Calculated properties

crystal & symmetry & system & theory & remark & computed E$_{gap}$ [eV] & measured \\
\hline
ordered Ge$_{0.75}$Si$_{0.25}$ & No. 12 & - & HSE06@PBE & - & 0.97 & - \\
K$_2$CuAuCl$_6$ & No. 139 & under biaxial strain of +1.5% in the (001) plane, other dimensions fixed & DFT-HSE06 & - & 1.31 & - \\
Ca$_2$AuO$_2$Cl & No. 166 & ε$_{biax}$ = -2% in the (0001) plane & DFT-HSE06 & - & 3.94 & - \\
C$_3$F$_6$ & No. 2 & at 4 GPa & r2SCAN+D3(BJ) & - & 5.24 & - \\
BaLiBi & P63/mmc & - & QSGW & - & 1.15 & - \\
CrB$_3$ & No. 166 & - & DFT-HSE06 & - & 0.00 & - \\
Cs$_3$InF$_6$ & No. 139 & cell parameters taken from Cs$_3$TlF$_6$ & vdW-DF-cx & - & 4.84 & - \\
Y$_4$ScP$_5$ & No. 87 & - & rSCAN & - & 0.00 & - \\
NbW$_2$AlC$_2$ & No. 194 & - & DFT (LDA) & - & 0.00 & - \\
C$_9$H$_8$BrNO & No. 2 & at 6 GPa & r2SCAN0 & - & 4.71 & - \\
Cu$_3$Ag$_3$Sn$_2$Sb$_2$ & No. 6 & - & DFT-r2SCAN & - & 0.00 & - \\
FePt$_2$Zn & No. 123 & ε$_{biax}$ = +1.2% in the (001) plane & PBEsol+DMFT & - & 0.00 & - \\
NbCo$_2$ & No. 194 & under biaxial strain of +1.6% in the (0001) plane, other dimensions fixed & HISS & - & 0.00 & unstrained NbCo2 (MgCu2 type, Fd-3m): band gap = 0 eV (a metal, no gap) \\
C$_6$Br$_4$O$_6$Ru$_2$ & No. 12 & - & PBE0 & - & 4.29 & - \\
SrMnSO$_6$ & No. 149 & - & ωB97X & - & 8.81 & - \\
In$_3$GaAl$_2$As$_6$ & No. 8 & ε$_{biax}$ = +2.4% in the (001) plane & vdW-DF-cx & doubtful: the gap is so narrow that the bands may be crossed or inverted & 0.11 & - \\
EuMg$_2$Ge$_2$ & No. 139 & - & HSEsol & - & 0.00 & - \\
IrCo$_2$ & No. 164 & ε$_{biax}$ = +0.8% in the (0001) plane & DFT-PBEsol & - & 0.00 & - \\
Al$_2$TeO$_6$ & No. 162 & - & PBEsol0 & - & 4.47 & - \\
CaCu$_2$As$_2$ & No. 129 & - & DFT-HSE06 & - & 0.00 & - \\
ScInS$_2$ & No. 194 & ε$_{biax}$ = +0.5% in the (10-10) plane & DFT-HSE06 & - & 0.97 & - \\
CaTiPb2O6 & F-43m & on the lattice of CaZrPb2O6 & DFT-r2SCAN & doubtful: two programs disagree under PBEsol & 1.61 & - \\
BaPdAs & No. 187 & - & DFT-r2SCAN & - & 0.00 & - \\
La$_4$PSe$_3$ & No. 139 & ε$_{biax}$ = +2.25% in the (001) plane & DFT-HSE06 & - & 0.00 & - \\
HfGa$_2$F$_8$ & No. 12 & - & DFT-HSE06 & - & 5.50 & - \\
Mn$_2$Ir & No. 12 & at 9 GPa & DFT-PBEsol & - & 0.00 & - \\
MgPbSnS3 & P3m1 & - & GW (G₀W₀@HSE06) & - & 0.65 & - \\
2H-LiTaS$_2$ & - & - & GW (G₀W₀@PBE) & - & 1.11 & - \\
V$_2$MoO$_8$ & No. 35 & - & DFT-HSE06 & - & 2.06 & - \\
Ni5GeSi & P4/mmm & +2% biaxial strain in the (110) plane, other dimensions held & DFT-r2SCAN & - & 0.00 & - \\
Ba2CuAg3O4 & C2/m & +2.4% biaxial strain in the (001) plane, other dimensions held & DFT-r2SCAN & - & 1.82 & - \\
MnCr2SiSe6 & R3 & - & DFT (LDA) & - & 0.00 & - \\